crystal & system & method & remark & result \\
\hline
Si(NH2)2(OH)-OSiH3 + H2F3⁻ reaction in water (Si–O cleavage, silicon oxynitride cluster model) & 3 added explicit waters, c(etchant) = 1 mol/L, along the associative path & LC-ωPBE-D3(BJ)/SMD//B3LYP-D4 & this method missed its lab check; the change with temperature is unreliable; probably overstates the barrier, as another protonated group would leave first & log₁₀(k_TST/s⁻¹) per bond (80 °C, [etchant] = 1 M) -1.4 \\
Zn-Se bond breaking by HBr(aq) in ZnSe modeled as a Zn(OH)(H2O)2-SeH cluster & 3 more waters included explicitly, 1 mol dm⁻³ etchant with its components already associated, metal first takes up the new ligand & PBE0-D3(BJ)/SMD//B3LYP-D4 & this method missed its lab check; the change with temperature is unreliable; the metal has fewer neighbors than in many solids, so may react far more easily than its film; the metal may hold too few waters; ωB97M-V's barriers on metals are below measured ones & log10 of the Eyring rate constant per bond (s⁻¹) at 80 °C and 1 M preassociated etchant 4.0 \\
Sn(OH)3-NHSn(OH)3 + H2O reaction (aq, Sn–N cleavage, cluster model of oxidized Sn nitride surface) & hydrolysis in pure water, 3 additional explicit water molecules & ωB97M-V/C-PCM//B3LYP-D4 & this method missed its lab check; the change with temperature is unreliable; the metal has fewer neighbors than in many solids, so may react far more easily than its film; the metal may hold too few waters; ωB97M-V's barriers on metals are below measured ones; forms with a further bridge, which can be much lower, were left out & common logarithm of the transition-state theory (TST) rate per bond per second in pure water at 80 °C 2.1; common logarithm of the transition-state theory (TST) rate per bond per second in pure water at 160 °C 3.9 \\
aqueous cleavage of the Sn-O bond of Sn(CH3)(OH)2-OSn(OH)2CH3 (a cluster model of a tin-oxo resist) by HF with H3O⁺ & 3 more waters included explicitly, 1 mol dm⁻³ etchant with its components already associated, metal first takes up the new ligand & PBE0-D3(BJ)/SMD//B3LYP-D4 & this method missed its lab check; the change with temperature is unreliable; the metal has fewer neighbors than in many solids, so may react far more easily than its film; the metal may hold too few waters; ωB97M-V's barriers on metals are below measured ones; forms with a further bridge, which can be much lower, were left out & log10 of the Eyring rate constant per bond (s⁻¹) at 80 °C and 1 M preassociated etchant 7.5 \\
the aqueous oxidation of the Ge-Ge bond of GeH(GeH3)2-GeH3 (a cluster model of germanium) by peracetic acid with HF & 3 further explicit waters, etchant at 1 mol/L, its parts already together, one-step oxidation & LC-ωPBE-D3(BJ)/SMD//B3LYP-D4 & this method missed its lab check; the change with temperature is unreliable; B3LYP-D4 and ωB97M-V disagree, so the saddle may be misplaced; ωB97M-V's barriers for Ge and SiGe are far above those from measured etch rates & log10 of the Eyring rate constant per bond (s⁻¹) at 80 °C and 1 M preassociated etchant -13.4 \\
reaction in which HF cleaves the Zr–N bond of ZrF3-NH2, a model fragment of an oxidised zirconium nitride surface, in an aqueous medium & 3 extra explicit H2O, [etchant] = 1 M, incoming ligand coordinates to the metal first & ωB97M-V/C-PCM//B3LYP-D4 & this method missed its lab check; the change with temperature is unreliable; the metal has fewer neighbors than in many solids, so may react far more easily than its film; the metal may hold too few waters; ωB97M-V's barriers on metals are below measured ones & log₁₀(k_TST/s⁻¹) per bond (80 °C, [etchant] = 1 M) 5.8 \\
aqueous oxidation of the Si-Ge bond of SiH-Ge at a corner of a ten-atom cage cut from silicon and capped with H, as on a (111) face, with Si elsewhere (a cluster model of SiGe) by peracetic acid & +3 explicit H2O, 1 M etchant, 1-step oxidation & ωB97M-V/C-PCM//B3LYP-D4 & this method missed its lab check; the change with temperature is unreliable; ωB97M-V's barriers for Ge and SiGe are far above those from measured etch rates & log₁₀(k_TST/s⁻¹) per bond (80 °C, [etchant] = 1 M) -9.6 \\
Si–N bond-breaking reaction of Si(NHSiH3)(NH2)2-NHSiH3 (a cluster representing silicon nitride) with HF and HCl in water & associative mechanism, 3 additional explicit waters, preformed etchant complex at 1 mol/L & ωB97M-V/C-PCM//B3LYP-D4 & this method missed its lab check; the change with temperature is unreliable; probably overstates the barrier, as another protonated group would leave first; ωB97M-V's Si-N barriers are far below those from measured etch rates & log10 of the Eyring rate constant per bond (s⁻¹) at 80 °C and 1 M preassociated etchant 4.6 \\
Si–C bond cleavage by aqueous OH⁻ in the low-k organosilicate cluster model Si(CH3)(OH)2-CH3 & 3 added explicit waters, c(etchant) = 1 mol/L, along the associative path & DLPNO-CCSD(T)/CBS//B3LYP-D4 plus ωB97M-V/SMD solvation & this method missed its lab check; the change with temperature is unreliable; B3LYP-D4 and ωB97M-V disagree, so the saddle may be misplaced & log₁₀(k_TST/s⁻¹) per bond (80 °C, [etchant] = 1 M) -8.6 \\
the aqueous oxidation of the Ge-Ge bond of GeH(GeH3)(OH)-GeH3 (a cluster model of germanium) by H2O2 with F⁻ & 3 further explicit waters, etchant at 1 mol/L, its parts already together, one-step oxidation & ωB97M-V/C-PCM//B3LYP-D4 & this method missed its lab check; the change with temperature is unreliable; ωB97M-V's barriers for Ge and SiGe are far above those from measured etch rates & log10 of the Eyring rate constant per bond (s⁻¹) at 80 °C and 1 M preassociated etchant -9.6 \\
reaction of the HF2⁻ anion with SiF3–OSiH3 (model compound for SiO2) that cleaves the Si–O linkage in water & 6 added explicit waters, c(etchant) = 1 mol/L, along the associative path & r²SCAN-D4/SMD//B3LYP-D4 & this method missed its lab check; the change with temperature is unreliable & log₁₀(k_TST/s⁻¹) per bond (80 °C, [etchant] = 1 M) 6.8 \\
the aqueous cleavage of the Si-O bond of Si(CH3)2-O in the ring Si(CH3)2O(SiH2O) (a cluster model of a low-k organosilicate) by water (helped by H3PO4) & 3 further explicit waters, etchant at 1 mol/L, associative path & LC-ωPBE-D3(BJ)/SMD//B3LYP-D4 & this method missed its lab check; the change with temperature is unreliable & log₁₀(k_TST/s⁻¹) per bond (80 °C, [etchant] = 1 M) 4.8; log₁₀(k_TST/s⁻¹) per bond (160 °C, [etchant] = 1 M) 4.4 \\
the aqueous cleavage of the Sn-O bond of Sn(OH)3-OSn(OH)3 (a cluster model of SnO2) by F⁻ & 4 further explicit waters, etchant at 1 mol/L, a path on which the metal first binds the new group & r²SCAN-D4/SMD//B3LYP-D4 & this method missed its lab check; the change with temperature is unreliable; the metal has fewer neighbors than in many solids, so may react far more easily than its film; the metal may hold too few waters; ωB97M-V's barriers on metals are below measured ones; forms with a further bridge, which can be much lower, were left out & log₁₀(k_TST/s⁻¹) per bond (80 °C, [etchant] = 1 M) 4.4 \\
Ge-O bond breaking by H3PO4(aq) in SiGe modeled as a Ge(SiH3)3-OH cluster & 3 extra explicit H2O, [etchant] = 1 M, direct route, no adduct & LC-ωPBE-D3(BJ)/SMD//B3LYP-D4 & this method missed its lab check; the change with temperature is unreliable & log₁₀(k_TST/s⁻¹) per bond (80 °C, [etchant] = 1 M) 4.3; log₁₀(k_TST/s⁻¹) per bond (160 °C, [etchant] = 1 M) 3.9 \\
the aqueous cleavage of the Sn-O bond of Sn(OH)F2-OSn(OH)3 (a cluster model of SnO2) by H3PO4 & 3 further explicit waters, etchant at 1 mol/L, a path on which the metal first binds the new group & ωB97M-V/C-PCM//B3LYP-D4 & this method missed its lab check; the change with temperature is unreliable; rough, as its top isn't a saddle; the metal has fewer neighbors than in many solids, so may react far more easily than its film; the metal may hold too few waters; ωB97M-V's barriers on metals are below measured ones; forms with a further bridge, which can be much lower, were left out & log₁₀(k_TST/s⁻¹) per bond (80 °C, [etchant] = 1 M) 5.1; log₁₀(k_TST/s⁻¹) per bond (160 °C, [etchant] = 1 M) 6.5 \\
the aqueous cleavage of the Al-As bond of AlCl2(H2O)-AsH2 (a cluster model of AlAs) by HBr & 3 further explicit waters, etchant at 1 mol/L, its parts already together, direct path with no adduct & PBE0-D3(BJ)/SMD//B3LYP-D4 & this method missed its lab check; the change with temperature is unreliable; another path, with a much lower barrier, may be taken instead; the metal has fewer neighbors than in many solids, so may react far more easily than its film; the metal may hold too few waters; ωB97M-V's barriers on metals are below measured ones & log10 of the Eyring rate constant per bond (s⁻¹) at 80 °C and 1 M preassociated etchant 6.4 \\
wet-chemical Ge-Si bond oxidation in SiGe (GeH(SiH3)(OH)-SiH3 cluster) by aqueous H2O2 containing HCl & extra explicit H2O: 3, etchant: 1 M and preassociated, oxidation: multistep & ωB97M-V/C-PCM//B3LYP-D4 & this method missed its lab check; the change with temperature is unreliable; ωB97M-V's barriers for Ge and SiGe are far above those from measured etch rates & log10 of the Eyring rate constant per bond (s⁻¹) at 80 °C and 1 M preassociated etchant -1.7 \\
the aqueous cleavage of the Si-O bond of SiH(GeH3)2-OH (a cluster model of SiGe) by HF & 3 further explicit waters, etchant at 1 mol/L, associative path & LC-ωPBE-D3(BJ)/SMD//B3LYP-D4 & this method missed its lab check; the change with temperature is unreliable & log₁₀(k_TST/s⁻¹) per bond (80 °C, [etchant] = 1 M) 2.5 \\
cleavage of the Si–O bond by aqueous F⁻ in the Si(OSiH3)2F-OSiH3 cluster model of SiO2 & 3 added explicit waters, c(etchant) = 1 mol/L, along the associative path & PBE0-D3(BJ)/SMD//B3LYP-D4 & this method missed its lab check; the change with temperature is unreliable; rough, as its top isn't a saddle & log₁₀(k_TST/s⁻¹) per bond (80 °C, [etchant] = 1 M) -0.2 \\
cleavage of the Al–N bond by aqueous F⁻ in the AlF2(H2O)-NHAl(OH)2(H2O) cluster model of AlN & 3 extra explicit H2O, [etchant] = 1 M, incoming ligand coordinates to the metal first & LC-ωPBE-D3(BJ)/SMD//B3LYP-D4 & this method missed its lab check; the change with temperature is unreliable; the metal has fewer neighbors than in many solids, so may react far more easily than its film; the metal may hold too few waters; ωB97M-V's barriers on metals are below measured ones; forms with a further bridge, which can be much lower, were left out & log₁₀(k_TST/s⁻¹) per bond (80 °C, [etchant] = 1 M) 5.3 \\
the aqueous cleavage of the Si-Si bond of SiF-Si at a corner of a ten-atom cage cut from silicon and capped with H, as on a (111) face (a cluster model of silicon) by OH⁻ with N(CH3)4⁺ & 3 further explicit waters, etchant at 1 mol/L, its parts already together, associative path & ωB97M-V/C-PCM//B3LYP-D4 & this method missed its lab check; the change with temperature is unreliable & log10 of the Eyring rate constant per bond (s⁻¹) at 80 °C and 1 M preassociated etchant 5.2 \\
H3O⁺-assisted cleavage of the Ga–O bond by HF in water for the GaCl2(H2O)-OGa(OH)2(H2O) cluster model of Ga2O3 & 3 more waters included explicitly, 1 mol dm⁻³ etchant with its components already associated, metal first takes up the new ligand & r²SCAN-D4/SMD//B3LYP-D4 & this method missed its lab check; the change with temperature is unreliable; rough, as its top isn't a saddle; the metal has fewer neighbors than in many solids, so may react far more easily than its film; the metal may hold too few waters; ωB97M-V's barriers on metals are below measured ones; forms with a further bridge, which can be much lower, were left out & log10 of the Eyring rate constant per bond (s⁻¹) at 80 °C and 1 M preassociated etchant 9.6 \\
aqueous-phase rupture of the Ge–O linkage in Ge(OH)3-OSiH3, a cluster mimicking the oxide on SiGe, by the OH⁻ anion & 1 M etchant, no further explicit water, associative path & PBE0-D3(BJ)/SMD//B3LYP-D4 & this method missed its lab check; the change with temperature is unreliable; with so few waters the barrier may be far off & log₁₀(k_TST/s⁻¹) per bond (80 °C, [etchant] = 1 M) 6.1 \\
Si-Ge bond oxidation in an aqueous medium with HO2⁻ as the oxidant (SiGe represented by a SiF3-Ge(GeH3)3 cluster) & with 3 extra water molecules treated explicitly, 1 mol L⁻¹ etchant, oxidation via a multistep mechanism & PBE0-D3(BJ)/SMD//B3LYP-D4 & this method missed its lab check; the change with temperature is unreliable; another path, with a much lower barrier, may be taken instead; ωB97M-V's barriers for Ge and SiGe are far above those from measured etch rates & log₁₀(k_TST/s⁻¹) per bond (80 °C, [etchant] = 1 M) 7.2 \\
the aqueous cleavage of the Si-N bond of Si(NH2)2(OH)-NHSiH3 (a cluster model of silicon nitride) by HF & 1 further explicit water, etchant at 1 mol/L, associative path & LC-ωPBE-D3(BJ)/SMD//B3LYP-D4 & this method missed its lab check; the change with temperature is unreliable; probably overstates the barrier, as another protonated group would leave first; ωB97M-V's Si-N barriers are far below those from measured etch rates & log₁₀(k_TST/s⁻¹) per bond (80 °C, [etchant] = 1 M) 1.7 \\
aqueous oxidation of the Ge-Ge bond of GeH3-GeH3 (a cluster model of germanium) by H2O2 with NH3 & extra explicit H2O: 3, etchant: 1 M and preassociated, oxidation: single-step & LC-ωPBE-D3(BJ)/SMD//B3LYP-D4 & this method missed its lab check; the change with temperature is unreliable; ωB97M-V's barriers for Ge and SiGe are far above those from measured etch rates & log10 of the Eyring rate constant per bond (s⁻¹) at 80 °C and 1 M preassociated etchant -14.0 \\
reaction in which HCl cleaves the Ti–N bond of TiF3-NH2, a model fragment of an oxidised titanium nitride surface, in an aqueous medium & 3 more waters included explicitly, 1 mol dm⁻³ etchant with its components already associated, metal first takes up the new ligand & LC-ωPBE-D3(BJ)/SMD//B3LYP-D4 & this method missed its lab check; the change with temperature is unreliable; the metal has fewer neighbors than in many solids, so may react far more easily than its film; the metal may hold too few waters; ωB97M-V's barriers on metals are below measured ones & log10 of the Eyring rate constant per bond (s⁻¹) at 80 °C and 1 M preassociated etchant 3.2 \\
the aqueous cleavage of the Si-N bond of Si(NH2)3-NH2 (a cluster model of silicon nitride) by water & no further explicit waters, etchant at 1 mol/L, associative path & r²SCAN-D4/SMD//B3LYP-D4 & this method missed its lab check; the change with temperature is unreliable; ωB97M-V's Si-N barriers are far below those from measured etch rates & common logarithm of the transition-state theory (TST) rate per bond per second in pure water at 80 °C -1.6; common logarithm of the transition-state theory (TST) rate per bond per second in pure water at 160 °C 0.3 \\
Si-Si cleavage reaction between F⁻(aq) and the SiH(SiH3)2-SiH3 cluster model of silicon & 1 M etchant, no further explicit water, associative path & LC-ωPBE-D3(BJ)/SMD//B3LYP-D4 & this method missed its lab check; the change with temperature is unreliable; rough, as its top isn't a saddle; with so few waters the barrier may be far off & log₁₀(k_TST/s⁻¹) per bond (80 °C, [etchant] = 1 M) 1.4 \\
Mo-O bond breaking by HCl(aq) in MoO3 modeled as a MoO2(OH)-OMoO2OH cluster & 3 more waters included explicitly, 1 mol dm⁻³ etchant with its components already associated, metal first takes up the new ligand & r²SCAN-D4/SMD//B3LYP-D4 & this method missed its lab check; the change with temperature is unreliable; the metal has fewer neighbors than in many solids, so may react far more easily than its film; the metal may hold too few waters; ωB97M-V's barriers on metals are below measured ones; forms with a further bridge, which can be much lower, were left out & log10 of the Eyring rate constant per bond (s⁻¹) at 80 °C and 1 M preassociated etchant 7.7 \\
Si–N bond-breaking reaction of SiH(OH)2-NHSiH3 (a cluster representing silicon nitride) with HF and H3PO4 in water & associative mechanism, 3 additional explicit waters, preformed etchant complex at 1 mol/L & ωB97M-V/C-PCM//B3LYP-D4 & this method missed its lab check; the change with temperature is unreliable; ωB97M-V's Si-N barriers are far below those from measured etch rates & log10 of the Eyring rate constant per bond (s⁻¹) at 80 °C and 1 M preassociated etchant 4.1; log10 of the Eyring rate constant per bond (s⁻¹) at 160 °C and 1 M preassociated etchant 3.8 \\
Si–O bond cleavage by aqueous H2PO4⁻ in the low-k organosilicate cluster model Si(CH3)2(OH)-OSi(OH)3 & 3 added explicit waters, c(etchant) = 1 mol/L, along the associative path & ωB97M-V/C-PCM//B3LYP-D4 & this method missed its lab check; the change with temperature is unreliable; a lower path may exist & log₁₀(k_TST/s⁻¹) per bond (80 °C, [etchant] = 1 M) -4.5; log₁₀(k_TST/s⁻¹) per bond (160 °C, [etchant] = 1 M) -2.3 \\